First-principles data

compound	system	method	integrated spin magnetization in the atom's Voronoi volume [electrons]	s-projected spin magnetization within the atom's PAW sphere [electrons]	p-projected spin magnetization within the atom's PAW sphere [electrons]	d contribution to the site's PAW-sphere spin magnetisation [electrons]
diamond cubic Si	hydrogen interstitial defect next to an iron interstitial defect, charge +2, spin 3/2, about Cs symmetry, nucleus: Fe with 10 Si at 2.42 to 2.81 Å, part of the defect and with the most spin	hybrid DFT (HSE06)	2.780	0.016	0.015	2.718